{"compound": "the gas-phase dissociative ionization e⁻ + Zr(vinyl)Cl3 → Zr(vinyl)Cl2⁺ + Cl + 2 e⁻", "method": "B2GP-PLYP-D3(BJ)//ωB97X-D3(BJ)", "remark": "not checked against measurements", "thermochemical threshold energy at 0 K [eV]": 11.96}
{"compound": "the gas-phase dissociative electron attachment e⁻ + GeMe(OMe) → GeMe + OCH3⁻", "method": "r²SCAN-D4//ωB97X-D3(BJ)", "remark": "not checked against measurements", "thermochemical threshold energy at 0 K [eV]": 2.32}
{"compound": "gas-phase dissociative ionization e⁻ + HfCp(NMe2) → Hf(NMe2) + Cp⁺ + 2 e⁻", "method": "r²SCAN-D4//ωB97X-D3(BJ)", "remark": "not checked against measurements", "thermochemical threshold energy at 0 K [eV]": 12.37}
{"compound": "dissociative attachment process e + PCl4 → Cl + PCl3⁻ in the gas phase", "method": "r²SCAN-D4//ωB97X-D3(BJ)", "remark": "not checked against measurements", "thermochemical threshold energy at 0 K [eV]": -0.25}